Computed values

| Formula | Symmetry | Method | Remark | Result | measured |
|---|---|---|---|---|---|
| Co1 La1 O3 | Pm, No. 6 | HSE06 | - | highest magnetic moment on any atom 2.85 μ_B; saturation magnetisation μ_0M_s 0.17 T | Co1 La1 O3 (phase not stated): saturation moment per atom = 0.12 μB (10 K, tensile-strained epitaxial film on LSAT(110), magnetization curve) |
| Mn1 O7 V2 | C2, No. 5 | r2SCAN | - | highest magnetic moment on any atom 2.40 μ_B; saturation magnetisation μ_0M_s 0.00 T; energy change from FM to the most stable non-FM ordering -7 meV per magnetic atom | - |
| La2UN3 | Immm | r2SCAN | - | highest magnetic moment on any atom 1.24 μ_B; saturation magnetisation μ_0M_s 0.00 T; absolute spin polarisation at the Fermi level 0.0 %; energy change from FM to the most stable non-FM ordering -12 meV per magnetic atom | - |
| Ga1 Mn1 Pd2 | I4/mmm, No. 139 | r2SCAN | - | highest magnetic moment on any atom 4.05 μ_B; saturation magnetisation μ_0M_s 0.88 T; absolute spin polarisation at the Fermi level 20 %; energy change from FM to the most stable non-FM ordering 26 meV per magnetic atom | - |
| Ge1 Ir1 Mn2 | I-4m2, No. 119 | r2SCAN | - | highest magnetic moment on any atom 3.64 μ_B; saturation magnetisation μ_0M_s 0.00 T; absolute spin polarisation at the Fermi level 0.0 %; energy change from FM to the most stable non-FM ordering -233 meV per magnetic atom | - |
| K2HgPdF6 | P21/c | r2SCAN | - | highest magnetic moment on any atom 1.36 μ_B; saturation magnetisation μ_0M_s 0.00 T; energy change from FM to the most stable non-FM ordering -29 meV per magnetic atom | - |
| cryolite-type Na3MnF6 | - | r2SCAN+U | the magnetic order is undecided | highest magnetic moment on any atom 3.29 μ_B; saturation magnetisation μ_0M_s 0.38 T; energy change from FM to the most stable non-FM ordering 0.0 meV per magnetic atom | - |
| Li1 O4 Ti1 V1 | Imma, No. 74 | r2SCAN | - | highest magnetic moment on any atom 1.40 μ_B; saturation magnetisation μ_0M_s 0.00 T | - |
| Y2Co3Si5 | C2/c | r2SCAN | the magnetic order is undecided | highest magnetic moment on any atom 0.64 μ_B; saturation magnetisation μ_0M_s 0.00 T; absolute spin polarisation at the Fermi level 0.0 %; energy change from FM to the most stable non-FM ordering -3 meV per magnetic atom | - |
| Bi2 Mn3 Sb1 | P63/mmc, No. 194 | r2SCAN | - | highest magnetic moment on any atom 4.09 μ_B; saturation magnetisation μ_0M_s 0.97 T; absolute spin polarisation at the Fermi level 18 %; energy change from FM to the most stable non-FM ordering 24 meV per magnetic atom | - |
| Li1 Mn1 Mo2 O11 Re1 | P3, No. 143 | r2SCAN+U | - | highest magnetic moment on any atom 4.17 μ_B; saturation magnetisation μ_0M_s 0.00 T; energy change from FM to the most stable non-FM ordering -4 meV per magnetic atom | - |
| Al1 B2 V2 | Cmmm, No. 65 | r2SCAN | - | highest magnetic moment on any atom 0.87 μ_B; saturation magnetisation μ_0M_s 0.50 T; absolute spin polarisation at the Fermi level 28 %; energy change from FM to the most stable non-FM ordering 60 meV per magnetic atom | - |
| Ag1 Cs2 F6 | I4/mmm, No. 139 | HSE06 | - | highest magnetic moment on any atom 0.38 μ_B; saturation magnetisation μ_0M_s 0.00 T; energy change from FM to the most stable non-FM ordering 0.0 meV per magnetic atom | - |
| Co1 Fe3 O6 | R3, No. 146 | PBE | - | highest magnetic moment on any atom 3.36 μ_B; saturation magnetisation μ_0M_s 0.60 T; absolute spin polarisation at the Fermi level 7 %; energy change from FM to the most stable non-FM ordering -152 meV per magnetic atom | - |
| pyrochlore PbReO3 | - | r2SCAN | - | highest magnetic moment on any atom 1.03 μ_B; saturation magnetisation μ_0M_s 0.00 T; absolute spin polarisation at the Fermi level 0.0 %; energy change from FM to the most stable non-FM ordering -16 meV per magnetic atom | - |
| Li1 O6 Ti2 V2 | C2, No. 5 | r2SCAN | - | highest magnetic moment on any atom 1.84 μ_B; saturation magnetisation μ_0M_s 0.00 T; energy change from FM to the most stable non-FM ordering -194 meV per magnetic atom | - |